Calculated properties

According to r²SCAN, AcCN2I (space group No. 11) has a theoretical bandgap energy of 3.2 eV.
At the HSE level, PtS (space group P42/mmc) shows a theoretical bandgap energy of 1.7 eV. When PtS (P42/mmc) is measured, the optical gap is 0.8 eV (300 K, direct).
According to r²SCAN, ZnAu3Ti2 (space group No. 164) has a theoretical bandgap energy of 0.0 eV.
At the HSE level, Ce2CmN3 (space group No. 71) shows a theoretical bandgap energy of 0.0 eV.
At the HSE level, SnBa2S4 (space group No. 11) shows a theoretical bandgap energy of 3.2 eV.
At the r²SCAN+U level, Pu2RbCl7 (space group No. 65) shows a theoretical bandgap energy of 1.9 eV.
According to r²SCAN, Zn3Ag4Y2 (space group No. 69) has a theoretical bandgap energy of 0.0 eV.
According to HSE, Zn2ICl3 (space group No. 25) has a theoretical bandgap energy of 2.8 eV.
According to HSE, SnYCsI6 (space group No. 149) has a theoretical bandgap energy of 3.4 eV.
According to r²SCAN+U, Np2ThF11 (space group No. 72) has a theoretical bandgap energy of 0.0 eV.
According to r²SCAN, MgPd6Au5 (space group Cmmm) has a theoretical bandgap energy of 0.0 eV.
According to HSE, Fe2HoBaO5 (space group No. 51) (remark: 4f levels left out) has a theoretical bandgap energy of 2.0 eV.
At the r²SCAN level, AlNi12Sb3 (space group No. 123) shows a theoretical bandgap energy of 0.0 eV.
At the HSE level, SnLa4Te3 (space group No. 139) shows a theoretical bandgap energy of 0.0 eV.
At the HSE level, TcNaRbF6 (space group No. 163) shows a theoretical bandgap energy of 4.5 eV.
According to HSE, CoNaAsO4 (space group No. 148) has a theoretical bandgap energy of 3.6 eV.